Simulation summary

Compound & Symmetry & Theory & Second-order elastic constant C$_{11}$ [GPa] & Second-order elastic constant C$_{12}$ [GPa] & Second-order elastic constant C$_{13}$ [GPa] & Second-order elastic constant C$_{33}$ [GPa] & Second-order elastic constant C$_{44}$ [GPa] & Second-order elastic constant C$_{66}$ [GPa] \\
\hline
tetragonal Y$_3$NbPd$_{12}$ & #123 & DFT (r2SCAN) & 230 & 115 & 114 & 225 & 81.1 & 86.2 \\